crystal	case	theory	remark	Al 2p3/2 core-level shift with respect to the substrate line [eV]
hydroxylated α-Al2O3(0001), with 15.3 bridging OH per nm²	Al atom (in AlHO; bonded to O, and to 3 O of the surface) of the adsorbed product of the step (O)2AlMe* + H2O → (O)2Al(OH)* + CH4 (earlier: AlMe3 monomer binds at O-H and loses Me as CH4, then the grafted group loses Me as CH4 to another O-H), coverage 0.73 per nm²	PBEsol ΔSCF on r2SCAN+rVV10 geometries	its lab check passed, but had no case like this; the product may have lower forms	0.19